Calculated properties

| crystal | case | functional | remark | ⁷¹Ga C_Q [MHz] |
|---|---|---|---|---|
| low-density amorphous InGaZnO₄ (4.75 g/cm³) | Ga atom (bonded to 4 O; 3.62 Å from the defect) at an O vacancy (charge +2; the missing O was bonded to 3 In and 1 Ga; nearest metals In at 2.0 Å, Ga at 2.2 Å, In at 2.4 Å, In at 2.8 Å and Zn at 3.5 Å) | LAK on r2SCAN geometries | such values missed their lab check; a learned potential made the glass; the sign means little, as η is near 1 | -25.0 |